We ran RPBE on O at an interstitial site of the asymmetric 31° (-5 -3 4)/(-3 2 1) grain boundary in θ-CuAl2 (site ranked 1 of 88 from the most stable by a learned potential, 0.91 solute atoms per nm²) (remark: not checked against measurements) and found that its E_seg (vs. most stable site in bulk CuAl2, negative = bound) is -0.31 eV.